[DFT-HSE06] V_Al near the interfaces of Si₃N₄ on polar-terminated Al₀.₂₅Ga₀.₇₅N, 5.8 Å into the Al0.25Ga0.75N from interface 1, the metal face, (0001), of Al0.25Ga0.75N against Si3N4, at a site bonded to 4 N (remark: one site in one model; a metastable level; the defect moves or rebonds away from this site; this method missed its lab check; includes rebonding): optical (vertical) defect level for charge +2 → +1, referenced to the valence band edge of Al₀.₂₅Ga₀.₇₅N = 2.16 eV, E_relax after vertical transition (+2 → +1) = 1.14 eV, optical (vertical) defect level for charge +1 → +2, referenced to the valence band edge of Al₀.₂₅Ga₀.₇₅N = 0.39 eV, E_relax after vertical transition (+1 → +2) = 0.64 eV, ΔQ = (Σ mi ΔR_i²)^½ between charge states +2 and +1 = 5.4 amu^½ Å
[DFT-HSE06] V_Al near the interfaces of SiO₂ on polar-terminated Al₀.₂₅Ga₀.₇₅N, 5.9 Å into the Al0.25Ga0.75N from interface 1, the metal face, (0001), of Al0.25Ga0.75N against SiO2, at a site bonded to 4 N (remark: one site in one model; not converged with the cell's size; an unsure charge correction; this method missed its lab check): optical (vertical) defect level for charge -1 → -2, referenced to the valence band edge of Al₀.₂₅Ga₀.₇₅N = 2.34 eV, E_relax after vertical transition (-1 → -2) = 0.69 eV, optical (vertical) defect level for charge -2 → -1, referenced to the valence band edge of Al₀.₂₅Ga₀.₇₅N = 1.02 eV, E_relax after vertical transition (-2 → -1) = 0.63 eV, ΔQ = (Σ mi ΔR_i²)^½ between charge states -1 and -2 = 2.5 amu^½ Å